Simulation summary

B1 InN, (001) biaxial strain, ε = +0.75% by GFN1-xTB (tight binding) -> lowest zone-center optical phonon frequency (negative if imaginary) 241.2 cm-1
monoclinic SnGa2Cd3O8 in Cm, #8 by MACE-MPA-0 (machine-learned potential) -> lowest zone-center optical phonon frequency (negative if imaginary) 58.63 cm-1
cooperite (PtS), (001) biaxial strain, ε = -0.75% by GFN1-xTB (tight binding) (remark: doubtful: it relaxed to a cell whose proportions differ from the given one's by over 8%) -> lowest zone-center optical phonon frequency (negative if imaginary) 75.46 cm-1
AgBP2S6, two-dimensional structure by r²SCAN+rVV10 -> lowest zone-center optical phonon frequency (negative if imaginary) 44.55 cm-1
argutite (GeO2), under an applied pressure of 5 GPa by PET-OMat-S (machine-learned potential) -> lowest zone-center optical phonon frequency (negative if imaginary) 122.1 cm-1
Mo3InTe3 in P63/m, +2% uniaxial strain along [11-20] by DFT (PBE) -> lowest zone-center optical phonon frequency (negative if imaginary) 26.17 cm-1
orthorhombic AlLiS2 in Pmmm, #47 by PET-OMAD-S (machine-learned potential) -> lowest zone-center optical phonon frequency (negative if imaginary) -87.16 cm-1
2H-CuInO2 in P63/mmc, +1.2% biaxial strain in the (0001) plane by r²SCAN+D3(BJ) -> lowest zone-center optical phonon frequency (negative if imaginary) 35.21 cm-1